| compound | space group | system | theory | result | experiment |
|---|---|---|---|---|---|
| AuHf7O16 | P1, no. 1 | - | r2SCAN | bulk modulus 210 GPa | - |
| Ta4NbGe3 | I4/mcm, no. 140 | (1 1 4) surface | r2SCAN | surface energy 2.2 J/m2 | - |
| Ta6W3Mo | P21/m | (113) surface | r2SCAN | surface energy 2.9 J/m2 | - |
| Ca3MoO6 | R-3 | interstitial O | the study of a defect in HSE06 (in r²SCAN's lattice, along one configuration coordinate) | width of the defect's emission band at half its height, at 300 K, by HSE06 0.87 eV; defect's Huang-Rhys factor, by HSE06 18.4 | - |
| La3PtSn | Pnma, no. 62 | - | r2SCAN | density 7.73 g/cm³; energy above competing phases 17 meV/atom; cohesive energy 5.12 eV/atom; states at Fermi level 0.82 per eV per atom | - |
| Pb5Zr2Ti3O15 (PZT 40/60) | Pmm2, no. 25 | - | r2SCAN | density 7.76 g/cm³; energy above competing phases 27 meV/atom; cohesive energy 5.88 eV/atom | - |
| Ca2Ge7O16 | P-4b2, no. 117 | point defect Ca(i) | r²SCAN, against HSE06's band edges | defect's deepest level, from the nearer band edge 0.50 eV | - |
| Nb3Sb | Pm-3n | (100) surface | PBEsol | work function 3.9 eV | - |
| LiScS2 | R-3m | (10-14) surface, against: Si | r²SCAN+rVV10 | semilocal ionisation energy 5.68 eV; semilocal electron affinity 3.86 eV | - |
| Y6MoO12 | R-3, no. 148 | - | r²SCAN+rVV10 | shear modulus 73 GPa; Young's modulus 190 GPa | - |
| CsNdCdTe3 | Cmcm, no. 63 | - | r²SCAN+rVV10 | density 5.56 g/cm³; energy above competing phases -22 meV/atom | density 5.596 g/cm³ (orthorhombic, calculated from X-ray cell) |
| BaO (barium monoxide) | F-43m, no. 216 | - | HSE06 | calculated band gap 3.6 eV | BaO (phase not stated): band gap 3.8 eV (123 to 303 K) |